- HfZrO4 [P-4m2]: GW (G0W0@LDA) calculated minimum direct band gap 6.156 eV
- GeSi2O6 [C2], in the SnSi2O6 lattice: PBE0 calculated minimum direct band gap 7.029 eV
- germanium difluoride [Pnma]: PBE0@PBE calculated minimum direct band gap 6.354 eV
- ordered SrZr0.5Ti0.5O3 [I4/m]: HSE03 calculated minimum direct band gap 3.957 eV
- HgMg5Te6 [Cm]: DFT (r2SCAN) calculated minimum direct band gap 2.066 eV
- Ge3Si3N8 [P-6], -1% biaxial strain in the (0001) plane: DFT (PBEsol) calculated minimum direct band gap 3.163 eV
- Zn5S4Se [R3m]: PBEsol+U calculated minimum direct band gap 1.689 eV
- Mg6O5S [P2/m], uniaxially strained by -0.75% along [010]: HSE06@PBE calculated minimum direct band gap 3.132 eV
- LaH2F [P6/mmm]: PW91 calculated minimum direct band gap 2.479 eV
- ordered InGa0.5Al0.5O3 [P-6m2], -2% (11-20) biaxial strain: HSE06@PBE calculated minimum direct band gap 3.936 eV
- gallium arsenide: PBE0@PBE calculated minimum direct band gap 1.523 eV; vs experiment: band gap = 1.42 eV (cubic, direct)
- NaHTi2O5 [Cm]: r²SCAN+D3(BJ) calculated minimum direct band gap 0.676 eV
- AlBN2 [R3m]: rSCAN calculated minimum direct band gap 4.636 eV
- Sn3PbO4, atomically thin sheet, uniaxial strain ε_yy = -0.8%, y in-plane and ⊥ shortest lattice vector: DFT (PBE) calculated minimum direct band gap 2.903 eV
- Pb3SSe2 [Immm]: hybrid DFT (HSE06) calculated minimum direct band gap 0.873 eV
- LaYO3 [P3m1]: PBE0@PBE calculated minimum direct band gap 6.789 eV